Simulation summary

Task: estimate the MEAM (force field) result for Ni [Im-3m] (remark: doubtful: the cell is unstable against strain in DFT).
Answer: shear modulus (Hill average) 51.95 GPa, Young's modulus (Hill average) 142.6 GPa and Poisson's ratio (Hill average) 0.373
As measured, Ni (Fm-3m) has a shear modulus of 76 GPa (electroformed). As measured, Ni (fcc, Fm-3m) has a Young's modulus of 207 GPa (average). As measured, Ni (phase not stated) has a Poisson's ratio of 0.31 (298 K, typical handbook value, wrought metal).

Task: estimate the MACE-MPA-0 (machine-learned potential) result for ordered Hf0.5Zr0.5Mo2 [F-43m] (remark: without LO-TO splitting).
Answer: highest zone-center phonon 212 cm-1